DFT results

* Hg2ZnTe3 (Imm2), -2.25% uniaxial strain along [100]: DFT (r2SCAN) elastic strain energy 2.465 meV/atom, uniaxial stress (+ tensile, − compressive) -1.072 GPa
* Y2InGaO6 (No. 187), under an applied pressure of 6 GPa: revPBE volume 13 Å3/atom
* Bi2Sr2MgCu2O8 (No. 139): SevenNet-l3i5 (machine-learned potential) (remark: doubtful: it includes the strain energy of another functional's geometry) heat of formation -1.6 eV per atom
* HfTiN2 (P4/mmm): rev-vdW-DF2 θD from elastic constants 632.9 K
* GeS2 (germanium(IV) sulfide) (No. 205): DFT (PBE) density of states within about 0.4 eV of the Fermi energy 0.455 states/eV per atom
* BiSbN2F2, sheet, on the lattice of BiAsN2F2: DFT (PBEsol) electron affinity χ 4.5 eV
* Ge2SbTe2I3 (No. 63): rev-vdW-DF2 density of states within about 0.4 eV of the Fermi energy 0.152 states/eV per atom
* rock-salt strontium sulphide (No. 225), +1% uniaxial strain parallel to [001]: WC (remark: doubtful) average electron effective mass 0.39 m₀
* Al2AsSb (No. 156), -1% uniaxial strain parallel to [0001]: PBE+D3(BJ) harmonic average of the effective mass of holes over crystal directions 0.242 m₀, elastic strain energy 0.948 meV/atom, uniaxial stress (+ tensile, − compressive) -1.180 GPa
* GaAlO3 (No. 161): DFT (PBE) volume 9 Å3/atom
* In8P3As5 (No. 38), Amm2 ordered phase, 54% dissimilar pairs: hybrid DFT (HSE06) computed lowest direct bandgap 0.723 eV
* Mg4GeSnO8 (P3m1): SevenNet-0 (machine-learned potential) heat of formation -2.2 eV per atom
* HgCoOSe (No. 156): DFT (PBEsol) (remark: not the ground state) density of states within about 0.2 eV of the Fermi energy 0.783 states/eV per atom, mean Fermi speed 3.806 10⁵ m/s, spin polarization near the Fermi level 4.54 %
* 21R-carborundum (No. 160), biaxially strained by +1.6% in the (10-10) plane: DFT (PBEsol) lattice parameter c 53.74 Å, volumetric mass density 3.132 g/cm³, average nearest-neighbor distance 1.892 Å, shortest C–neighbor distance in the first coordination shell 1.891 Å, maximum distance from C to its first-shell neighbors 1.920 Å, strain along the (10-10) plane normal -0.531 % [measured: unstrained SiC (21R, R3m): a = 3.08, c = 52.89 Å; unstrained SiC (α (hexagonal), P63mc): density 3.21 g/cm³]
* Mo6PtAl (No. 200), +2% uniaxial strain parallel to [001]: DFT (PBEsol) elastic strain energy 7.894 meV/atom, uniaxial stress (+ tensile, − compressive) 8.400 GPa
* MnTiO2Br2 (Pmm2): PBE+D2 maximum spin magnetic moment on a single atom 3.942 Bohr magnetons